[ωB97M-V//ωB97X-D3(BJ)] gaseous GaMeF⁻, anion of: fluoro(methyl)gallium: multiplicity of the most stable spin state = 1
[rev-vdW-DF2] formation of cyclo[C(CH2CH3)CH2CH2CH2CH2]* and H* from cyclo[CH(CH2CH3)CH2CH2CH2CH2]* on the Ir(111) facet (remark: further bonds break past the saddle): C-H bond length in the transition state (breaking bond) = 1.93 Å, magnitude of the TS imaginary frequency with the slab atoms held fixed = 172 cm⁻¹, net adsorbate charge at the transition state from Bader analysis = 0.25 e, zero-point energy contribution to the forward activation barrier = -0.18 eV
[PBEsol on HSE06 geometries] wurtzite GaN (P63mc, No. 186), complex formed by a Ga vacancy and B substituting for Ga (V_Ga–B_Ga), charge 0, spin 3/2, about C1 symmetry, nucleus: Ga with 4 N at 1.92 to 1.99 Å, 3.62 Å from the atom with the most spin: e²qQ/h for ⁶⁹Ga = 15.6 MHz, site spin magnetisation (Voronoi-cell integration) = -0.002 electrons
[LAK] YAlGe (Cmcm, No. 63), r2SCAN cell and atomic positions, with b > c > a: average Fermi velocity = 7.69 ×10⁵ m/s
[r2SCAN-D4//ωB97X-D3(BJ)] vapor-phase oxidative addition (OA) step IrCl(CO)2 + HCl → IrHCl2(CO)2 (remark: the same calculation in ωB97M-V missed its lab check on transition metals' reaction enthalpies): ΔrH(298 K) = -99.9 kJ/mol
[RPBE at r2SCAN's lattice] zircon-type HfSiO4, N substituting for O (N_O), charge 0, Cs symmetry, atom: the defect's N, with 1 Si and 2 Hf as neighbours: largest wavenumber from the one-atom partial Hessian (rest of the lattice frozen) = 902 cm⁻¹
[transition-state theory on r2SCAN+rVV10] bare (0001) face of ruthenium, reaction [C2H3O2]* + Ru(EtCp)(dmpd) → dmpd* + [C2H3O2]Ru(EtCp)* (Ru(EtCp)(dmpd) = (2,4-dimethylpentadienyl)(ethylcyclopentadienyl)ruthenium) at a full inhibitor layer of acetic acid (bound by AcOH → C2H3O2* + ½ H2; 7.6 per nm²), 10 Pa gas pressure, 1.57 nm² cell (remark: not checked against measurements; a surface atom is drawn up, over an unknown barrier; from a constrained structure, not a true saddle; the final products' energy is unknown; with estimated vibrations): log10(net TOF / s⁻¹) at 150 °C, without competing reactions = -94.1, log10(net TOF / s⁻¹) at 250 °C, without competing reactions = -76.4, log10(net TOF / s⁻¹) at 350 °C, without competing reactions = -64.2
[r2SCAN] diamond cubic Si, complex formed by an interstitial O atom and an interstitial C atom (O_i–C_i), charge 0, Cs symmetry, atom: the defect's C, with 3 Si as neighbours: largest wavenumber from the one-atom partial Hessian (rest of the lattice frozen) = 1052 cm⁻¹, single-atom vibrational frequency along the axis of intermediate stiffness with all other atoms frozen = 758 cm⁻¹, lowest principal Einstein frequency of the atom with the rest of the lattice held fixed = 238 cm⁻¹